alpha-aluminium oxide [No. 167], Mn at the Al position (Mn_Al), charge +1, spin 3/2, about C3 symmetry, nucleus: Al with 6 O at 1.84 to 2.02 Å, 3.57 Å from the atom with the most spin, mean of 3 alike; DD-PBE0 on HSE06 geometries; quadrupole coupling eQVzz/h of ²⁷Al 3.22 MHz; net spin on the atom (in its Voronoi cell) 0.002 electrons
wurtzite AlN [P63mc], Si on Al's site next to a vacancy of N, charge +1, spin 1/2, about Cs symmetry, nucleus: Al with 4 N at 1.88 to 1.90 Å, 6.3 Å from the atom with the most spin, mean of 2 alike; PBEsol on HSE06 geometries; quadrupole coupling eQVzz/h of ²⁷Al 1.49 MHz; net spin on the atom (in its Voronoi cell) 0.006 electrons